PBEsol run on Au₃Cu₇ (P-1, No. 2), neutral vacancy on the copper sublattice (V_Cu) (site 4 of 4), 30-atom cell, Cu-rich finished: formation energy = 0.86 eV
SevenNet-l3i5 (machine-learned potential) run on In₆GaAlN₈ (Cm, No. 8), neutral vacancy on the nitrogen sublattice (V_N) (site 3 of 8), 32-atom cell, from the pure elements finished: formation energy = 3.11 eV
LDA run on LaFeSi₃ (I4mm, No. 107), neutral vacancy on the lanthanum sublattice (V_La), 25-atom cell, from the pure elements (remark: doubtful: it includes the strain energy of another functional's geometry) finished: formation energy = 5.10 eV
HSE06 run on MgTiCu₄ (F-43m, No. 216), neutral vacancy on the titanium sublattice (V_Ti), 24-atom cell, from the pure elements (remark: doubtful: it includes the strain energy of another functional's geometry) finished: formation energy = 0.65 eV